| Compound | Symmetry | Case | Theory | Remark | Result |
|---|---|---|---|---|---|
| HHgCl3 | P-1 | - | PET-MAD-S 1.6+D3(BJ) (machine-learned potential) | without LO-TO splitting | top optical phonon 2681 cm-1 |
| KBa2InBr6 | R3 | - | PBEsol | - | energy of formation -1.89 eV/atom |
| Ba3SrZn2P2Sb2 | Pm | lattice fixed to that of Ba3SrZn2As2Sb2 | HSE06 | - | theoretical smallest direct gap 1.163 eV |
| Co2NiAl | P4/mmm | uniaxial strain ε = -2% along [110] | PBEsol | - | density of states within about 0.2 eV of the Fermi level 1.186 states/eV per atom; mean Fermi velocity 1.889 10⁵ m/s; spin polarisation near the Fermi level -70.88 %; largest spin moment on one atom 1.302 μB; energy relative to the unstrained cell 3.721 meV/atom; uniaxial stress, positive in tension -5.615 GPa |
| Ta2GaC | R3m | - | PBEsol | - | volume 14.0 Å³/atom |
| BaMgC4 | Cmmm | - | r2SCAN | doubtful: two programs disagree under PBEsol | hole mass (harmonic mean over directions) 1.355 m_e |
| CdMg4S4Se | I-4m2 | -4.5% biaxial strain in the (110) plane, other dimensions held | PET-OMat-S (machine-learned potential) | - | energy relative to the unstrained cell 37.47 meV/atom; mean in-plane stress, positive in tension -5.994 GPa |
| Ra3Sr3S2O4 | P-1 | - | LDA | doubtful: it includes the strain energy of another functional's geometry | energy of mixing from RaSrS2 and RaSrO2 in the R-3m structure 104.9 meV/atom |
| MoTlOCl4 | C2 | under biaxial strain of -1.5% in the (100) plane | r2SCAN+rVV10 | - | theoretical band gap 0.62 eV |
| LuSc2InN4 | P4/mmm | - | HSE06 | - | theoretical smallest direct gap 1.571 eV |
| LaPtSb | P3m1 | - | BEEF-vdW | - | energy of formation -1.16 eV/atom |
| TlHfS2Cl | P2_1/m | uniaxially strained by +3% along [010], zero transverse strain | PET-OMAD-S (machine-learned potential) | - | energy relative to the unstrained cell 5.833 meV/atom; uniaxial stress, positive in tension 2.382 GPa |